{"formula": "interstitial H near the SiO₂/Si₀.₇₅Ge₀.₂₅(001) interface, with the Si₀.₇₅Ge₀.₂₅ strained to Si", "case": "0.9 Å into the amorphous SiO2 from interface 2, bonded to 1 O at charge +1, bonded to 1 Si at charge -1", "xc": "DFT-r2SCAN", "remark": "one site in one model; its rebonding leaves an atom further out short of a bond; a lower state of another sort isn't counted; the same calculation in HSE06 missed its lab check", "thermodynamic charge transition level ε(0/-1) referenced to the Si₀.₇₅Ge₀.₂₅ valence band maximum [eV]": 0.46}
{"formula": "interstitial H near the interface of pseudomorphic Si on Si0.75Ge0.25(001)", "case": "4.1 Å into the Si0.75Ge0.25 from interface 1, bonded to 2 Si at charge +1, bonded to 1 Si at charge -1", "xc": "DFT-HSE06", "remark": "one site in one model; this method missed its lab check", "thermodynamic charge transition level ε(+1/-1) referenced to the Si₀.₇₅Ge₀.₂₅ valence band maximum [eV]": 0.53, "E_C − E_t (+1/-1, Si₀.₇₅Ge₀.₂₅) [eV]": 0.48, "Fermi energy relative to the Si VBM at which charge states +1 and -1 are equally stable [eV]": 0.69, "E_C − E_t (+1/-1, Si) [eV]": 0.29}